compound & symmetry & system & method & remark & result & measured \\
\hline
BaF$_{5}$Y & P4/mmm & neutral missing Ba atom, 28-atom supercell & PBEsol & - & calculated largest energy gap near the Fermi level 7.251 eV; calculated energy gap between occupied and unoccupied states 0.000 eV & - \\
HgSb2Se2Cl2 & C2/m & - & PBEsol & - & calculated bandgap energy 0.63 eV & - \\
ordered Ba$_{0.25}$Ca$_{0.75}$Pd$_{2}$ & P3m1 & Y replacing Ca (next to 4 Ca and 12 Pd), on 1 of 9 sublattice sites & PBEsol & - & N(E) within ~0.4 eV of E$_{F}$ 0.426 states/eV per atom & - \\
SiSn$_{2}$Sr$_{6}$ & P31m & neutral missing Sr atom (11-fold site), 27-atom simulation cell, with respect to the elemental phases & PBEsol & doubtful: a label or description may not fit the structure that was computed & E$_{f}$ 1.72 eV & - \\
Cu$_{2}$FeInSe$_{4}$ & I$\bar{4}$2m & - & r²SCAN & - & magnetic moment 0.57 μB per atom & - \\
Ni2AlO4 & I41/amd & Sn substituting for Al, 1 in 4 & PBEsol & - & N(E) within ~0.4 eV of E$_{F}$ 0.527 states/eV per atom; spin polarization near the Fermi level 60.18 %; net μ$_{spin}$ per cell 12.99 μB; largest single-site spin moment (m$_{max}$) 1.306 μB & - \\
Ge$_{6}$SiSn$_{5}$ & P1 & Pb replacing Sn (next to 3 Ge and 1 Sn), on 1 of 10 sublattice sites & PBEsol & - & substitutional energy 0.59 eV & - \\
In$_{2}$SSc$_{2}$ & R$\bar{3}$m & - & PBEsol & - & N(E) within ~0.2 eV of E$_{F}$ 0.641 states/eV per atom & - \\
AlNZr$_{3}$ & - & (110)-oriented film, t ≈ 10 Å, outermost Al atoms replaced with In & r²SCAN & - & electron work function 3.43 eV & - \\
AgAl$_{3}$NiPt(11$\bar{2}$0) surface & P3m1 & slab thickness = 8.6 Å & PBEsol & - & specific surface energy 1.44 J m-2 & - \\
Co$_{3}$Hf$_{2}$Mn & R$\bar{3}$m & Ru replacing Co, on 1 of 12 sublattice sites & r²SCAN & - & N(E) within ~0.4 eV of E$_{F}$ 0.785 states/eV per atom; spin polarization near the Fermi level -28.04 %; largest single-site spin moment (m$_{max}$) 2.899 μB & - \\
ordered Hf$_{0.75}$Ti$_{0.25}$Te$_{2}$ & R$\bar{3}$m & atomically thin sheet, 1L & rev-vdW-DF2 & doubtful & N(E) within ~0.2 eV of E$_{F}$ 0.254 states/eV per atom & - \\
In3Se4 & R-3m & Cu substituting for In (6-fold site), 1 in 12 & HSE06 & doubtful: it includes the strain energy of another functional's geometry & substitutional energy 0.11 eV & - \\
tetragonal O$_{3}$PbTi & - & H replacing O (1-fold site), on 1 of 18 sublattice sites & PBEsol & doubtful & calculated largest energy gap near the Fermi level 1.978 eV & - \\
Au$_{3}$Cu$_{5}$Sn$_{8}$ & P3m1 & neutral missing Sn atom (site 6 of 8), 48-atom simulation cell, with respect to the elemental phases & r²SCAN & - & E$_{f}$ 1.15 eV & - \\
B$_{3}$C$_{2}$Gd$_{2}$(010) surface & Cmmm & slab thickness = 6.8 Å & r²SCAN & - & electron work function 5.61 eV & - \\
open-framework Si (Si24) & Cmcm & Fe substitutional (site 1 of 3), on 1 of 36 sublattice sites & HSE06 & - & calculated largest energy gap near the Fermi level 0.828 eV; calculated energy gap between occupied and unoccupied states 0.828 eV & undoped Si (open-framework Si24, Cmcm): band gap 1.3 eV (quasidirect) \\
NiSi$_{2}$Ti$_{2}$ & P4/mbm & - & r²SCAN & - & K$_{0}$ 171 GPa & - \\
CoFe$_{4}$Si & - & (101)-oriented film, slab thickness of about 11 Å, indexed in the ordered cell, Fe atoms nearest the surface replaced with Ni & AM05 & - & magnetic moment 1.36 μB per atom & - \\
Sc3InO2 & Pmmn & Ge substituting for In, 1 in 4 & BLYP & - & N(E) within ~0.4 eV of E$_{F}$ 0.422 states/eV per atom & - \\
VCo & Pm-3m & - & LDA & - & N(E) within ~0.4 eV of E$_{F}$ 1.554 states/eV per atom; spin polarization near the Fermi level 18.64 %; largest single-site spin moment (m$_{max}$) 1.027 μB; MAE per atom (> 0 for easy axis) 0.000 meV/atom; magneto-crystalline anisotropy energy (MAE) per volume (positive values favour an easy axis) 0.000 MJ/m³; orbital contribution to the magnetic moment of the most magnetic element 0.030 μB & - \\
CMg$_{2}$Rh$_{6}$ & Fm$\bar{3}$m & B replacing C, on 1 of 4 sublattice sites & PBEsol & - & substitutional energy -0.62 eV & - \\
ordered Cd$_{0.5}$Hg$_{0.5}$S(10$\bar{1}$0) surface & R$\bar{3}$m & slab thickness = 4.7 Å & SG4 & - & specific surface energy 0.49 J m-2 & - \\
AsCdIMg$_{3}$Se$_{2}$ & P1 & - & r²SCAN & - & heat of formation -1.02 eV per atom & - \\
B$_{6}$Y & Pm$\bar{3}$m & Sc replacing Y, on 1 of 4 sublattice sites & HSE06 & - & N(E) within ~0.4 eV of E$_{F}$ 0.115 states/eV per atom & - \\
AsCuSr & P$\bar{6}$m2 & - & vdW-DF2 & - & N(E) within ~0.2 eV of E$_{F}$ 0.216 states/eV per atom; mean magnitude of the group velocity on the Fermi surface 3.237 10⁵ m/s & - \\
eta-Mn$_{3}$N$_{2}$(101) surface & - & slab thickness = 5.4 Å & r²SCAN & not the ground state; doubtful: the run may have ended in a false, metastable or unconverged electronic or spin state & electron work function 3.18 eV & - \\
Sc3In2Te6 & C2/m & Cd substituting for In, 1 in 6 & LDA & doubtful: it includes the strain energy of another functional's geometry & substitutional energy 0.29 eV & - \\
ScGe2Sb3Te8 & Cm & - & rVV10 & - & heat of formation -0.13 eV per atom & - \\
FeNi$_{2}$(001) surface & Cmcm & slab thickness = 5.2 Å & PBEsol & - & N(E) within ~0.2 eV of E$_{F}$ 0.920 states/eV per atom; spin polarization near the Fermi level -60.52 %; largest single-site spin moment (m$_{max}$) 3.050 μB & - \\
Mo$_{5}$NbW$_{2}$ & I4/mmm & neutral Mo-on-Nb antisite, 32-atom supercell & r²SCAN & - & average outward movement of the atoms coordinating the defect site -0.019 Å; maximum displacement of a host atom from its unrelaxed position 0.019 Å & - \\
WC-type TeZr & - & - & LDA & - & N(E) within ~0.4 eV of E$_{F}$ 0.304 states/eV per atom & - \\